Formula & Space group & System & Functional & Remark & Result \\
\hline
tetragonal Ti7C3N4 & I4mm & (001) biaxial strain, ε = +2% & PET-OMat-S (machine-learned potential) & - & V/N 10 Å³/atom \\
trigonal AuAgB2C2 & P-3m1 & - & PBEsol & doubtful: it includes the strain energy of another functional's geometry & E_f 0.4 eV per atom \\
monoclinic AlCr2As & P21 & (100) biaxial strain, ε = +3% & rSCAN & - & D(E) averaged from about 0.2 eV below to about 0.2 eV above E_F 0.709 states/eV per atom; electron spin polarization in an energy window around E_F 3.09 %; largest atomic spin magnetic moment 2.078 μ_B \\
MgZn3O4 & Cm & +2.4% biaxial strain in the (100) plane, other dimensions held & MACE-MPA-0 (machine-learned potential) & without LO-TO splitting & highest optical phonon frequency at Γ 473 cm⁻¹ \\
Ge3Si11 & R3m & -1% uniaxial strain along [0001] & GFN1-xTB (tight binding) & - & electron effective mass m* 0.37 mₑ \\
Ga4TeSe3 & P2/m & +1.5% biaxial strain in the (001) plane & PBE+D3(BJ) & - & strain energy 3.273 meV per atom; mean in-plane normal stress in the tension-positive convention 1.429 GPa \\
zinc-blende SnC & F-43m & - & r2SCAN & - & VRH Poisson's ratio 0.223; Vickers hardness H_V from an empirical formula 13.98 GPa; longitudinal sound speed in the polycrystalline material 6.212 km/s; v_t (polycrystal) 3.707 km/s; Debye temperature from elastic constants 483.7 K \\
Ca5Cl2Br8 & P4/n & - & r²SCAN+rVV10 & - & V/N 27 Å³/atom \\